* TiWSi2 in Pmn21: r²SCAN bulk resistivity at room temperature 69.8 micro-ohm cm